Y2RhNi3Ga4 in #21, Co_{Ni} center (4-fold site), 1 out of 9 / DFT-PBEsol / substitution energy 0.40 eV
NbV2C (010) surface in #63, film 8.8 angstroms in thickness / DFT-PBEsol / calculated E_gap 0.00 eV
LiInSi2O6 in C2/c, Pb substituting for In, 1 in 4 / r2SCAN+rVV10 / calculated largest gap near EF 2.583 eV / calculated occupied-unoccupied gap 0.413 eV
Ca2AuO2Br (11-20) surface in #166, film 7.5 angstroms in thickness / DFT-HSE06 / calculated minimum direct energy gap 3.648 eV
Al5InPAs5 in R3 / DFT-r2SCAN / formation enthalpy -0.59 eV/atom
CdHg2Zn2Se5 (11-20) surface in #160, film 6.3 angstroms in thickness / DFT-PBEsol / electron affinity 4.30 eV
MgZn5S3Se3 in #8 / DFT-r2SCAN / lattice constant a 14.59 Å / b 3.941 Å / c 9.384 Å / lattice parameter β (conventional cell) 105.5 °
ThTlAuSeS2 in #63 / DFT-HSE06 (remark: doubtful: it includes the strain energy of another functional's geometry) / formation energy referenced to the Cmcm phases of ThTlAuSe3 and ThTlAuS3 3.640 meV atom⁻¹
Nb4Pt in C2/m, (100) surface, 19.9 Å film / SOGGA (remark: doubtful: it includes the strain energy of another functional's geometry) / surface energy σ 3.47 J m-2
MgTbNi in Cmcm, (001) surface, 7.9 Å film / DFT-PBEsol / average nearest-neighbor distance ⟨dNN⟩ 2.593 Å / film thickness t from the outermost nuclear positions 6.247 Å / shortest interatomic contact 2.413 Å
KPbF2Br in C2/c, Ba substituting for K, 1 in 6 / DFT-HSE06 / substitution energy -0.27 eV
Ge2Sb4S3Te5 in #8, Al_{Ge} center (site 2 of 2), 1 out of 6 / rVV10 (remark: doubtful) / total magnetization of the cell 0.295 μ_B / largest on-site spin moment 0.035 μ_B
Ag8Sn (001) surface in #139, film 4.1 angstroms in thickness / HISS (remark: doubtful: it includes the strain energy of another functional's geometry) / surface energy σ 0.86 J m-2
NiCu2Al2 in #166 / DFT-PBEsol / mean density of states in a window of roughly ±0.4 eV centred on EF 0.582 states/eV per atom
KHgTlTe (110) surface in #216, film 8.5 angstroms in thickness / DFT-PBEsol (remark: doubtful: the cells may differ in a second way, such as a distortion that only some of them made, so their differences needn't come from the stated change) / surface energy σ 0.20 J m-2
MoAl, (100) slab, roughly 8 Å in thickness, outermost Al sites occupied by Pt / v2-sregTM / mean density of states in a window of roughly ±0.2 eV centred on EF 0.532 states/eV per atom
V2Au3 in #129 / DFT-PBEsol (remark: not the ground state) / mean density of states in a window of roughly ±0.4 eV centred on EF 0.987 states/eV per atom / spin polarization near the Fermi level 32.38 % / largest on-site spin moment 1.516 μ_B
antiperovskite Ni3InN, Sc_{In} center, 1 out of 8 / optB88-vdW / mean density of states in a window of roughly ±0.4 eV centred on EF 0.484 states/eV per atom
FrRbMnF6 (110) surface in #216, film 9.4 angstroms in thickness / HISS / electron affinity 3.87 eV
Y6AsN2S2 in #12, Ti_{Y} center (site 1 of 2), 1 out of 24 / DFT-HSE06 / mean density of states in a window of roughly ±0.4 eV centred on EF 0.338 states/eV per atom
VAu2 in #63 / DFT (LDA) / mean density of states in a window of roughly ±0.4 eV centred on EF 1.187 states/eV per atom / spin polarization near the Fermi level 46.05 % / largest on-site spin moment 1.300 μ_B
RuCo4In3 in P4/mmm / BEEF-vdW / calculated E_gap 0.00 eV
MoCo2Pt in #119 / MACE-MPA-0 (machine-learned potential) / formation enthalpy -0.10 eV/atom
In6GaAs7 in Cm, Te substituting for As (site 3 of 7), 1 in 21 / DFT-HSE06 (remark: doubtful) / substitution energy 0.61 eV